First-principles data

- La3NpP2N8 in P-3m1: r2SCAN distance to the next valence band of its spin 0.84 eV
- Tl3YU2Se6 in No. 12: r2SCAN+rVV10 distance to the next valence band of its spin 0.00 eV
- TlAgFe2Br8 in No. 12: r2SCAN+U+rVV10 distance to the next valence band of its spin 0.03 eV
- LiNiPt2O6 in No. 12: r2SCAN+U distance to the next valence band of its spin 0.00 eV